Simulation summary

When GaNpCl4 in R-3m, #166 is calculated with r2SCAN+rVV10, the formation energy is -1.88 eV/atom.

We ran r2SCAN+U+rVV10 on CsCoMnCl6 in C2, #5 and found that its electrons per atom (filled shells, Cs 5p) is 6.0, its band centre from the valence band top (filled shells, Cs 5p) is -6.68 eV, its electrons per atom (filled shells, Co 3d) is 7.2, its band centre from the valence band top (filled shells, Co 3d) is -3.02 eV, its electrons per atom (filled shells, Mn 3d) is 5.0 and its band centre from the valence band top (filled shells, Mn 3d) is -3.73 eV.

We ran r2SCAN meta-GGA on FeNiAs4 in P2/m, #10 and found that its electrons per atom (filled shells, As 4p) is 3.4 and its band centre from the Fermi level (filled shells, As 4p) is -3.84 eV.

When TiNiPdAu in I-4m2, #119 is calculated with r2SCAN meta-GGA, the mean Bader charge (Ti) is 1.55 e, the mean Bader charge (Ni) is -0.15 e, the mean Bader charge (Pd) is -0.57 e and the mean Bader charge (Au) is -0.84 e.

We ran r2SCAN+U+rVV10 on CuMn5O12 in C2/m, #12 and found that its mean Bader basin volume (Cu) is 7.3 Å³, its mean Bader basin volume (Mn) is 6.8 Å³ and its mean Bader basin volume (O) is 12.2 Å³.

We ran r2SCAN+rVV10 on C11H12O5 in P1, #1 and found that its distance to the next valence band is 0.97 eV.

We ran r2SCAN meta-GGA on AgCrHfSe4 in Imma and found that its magnetic moment is 0.00 μB/atom.

We ran r2SCAN+rVV10 on SrCuScTeSe2 in Cmcm, #63 and found that its field gradient Vzz (Te) is 5.63 ×10²¹ V/m², its field gradient's asymmetry (Te) is 0.89, its field gradient Vzz (Se) is 7.07 ×10²¹ V/m² and its field gradient's asymmetry (Se) is 0.57.

We ran r2SCAN+rVV10 on C14H15ClO2 in P21, #4 and found that its bulk over shear modulus is 2.09, its longitudinal sound speed is 3.36 km/s, its transverse sound speed is 1.82 km/s, its mean sound speed is 2.03 km/s, its Debye temperature is 289 K and its minimum lattice thermal conductivity is 0.89 W/(m K).

When La3Ni4Sn2 in C2/m, #12 is calculated with r2SCAN meta-GGA, the interband ε2 (3 eV) is 13 and the interband ε2 (5 eV) is 7.6.

We ran r2SCAN meta-GGA on CoRh2Pt5 in Fmmm, #69 and found that its elastic constant (C11) is 401 GPa, its elastic constant (C12) is 190 GPa, its elastic constant (C13) is 127 GPa, its elastic constant (C22) is 339 GPa, its elastic constant (C23) is 196 GPa and its elastic constant (C33) is 396 GPa.

We ran r2SCAN meta-GGA on La2AgZn3Ge4 in P-4m2, #115 and found that its elastic constant (C11) is 127 GPa, its elastic constant (C12) is 60.2 GPa, its elastic constant (C13) is 56.0 GPa, its elastic constant (C33) is 143 GPa, its elastic constant (C44) is 48.5 GPa and its elastic constant (C66) is 31.5 GPa.

We ran r2SCAN meta-GGA on NiAu2Zn4 in I4/mmm and found that its reflectance (450 nm) is 57 %, its reflectance (550 nm) is 63 %, its reflectance (633 nm) is 69 % and its reflectance (650 nm) is 72 %.

When Cu3MgNi4O12 in Im-3 is calculated with r2SCAN+U, the electrons per atom (filled shells, Cu 3d) is 9.1, the band centre from the Fermi level (filled shells, Cu 3d) is -4.20 eV, the electrons per atom (filled shells, Ni 3d) is 8.0, the band centre from the Fermi level (filled shells, Ni 3d) is -3.84 eV, the electrons per atom (filled shells, O 2p) is 5.0 and the band centre from the Fermi level (filled shells, O 2p) is -3.47 eV.

We ran r2SCAN+rVV10 on Rb2PH in Pnma, #62 and found that its hole mass (along c) is 2.5 m_e, its hole mass (along a) is 2.6 m_e and its hole mass (along b) is 32 m_e.

We ran r2SCAN meta-GGA on Ni2Pt in C2/m, #12 and found that its volume is 12.4 Å³/atom.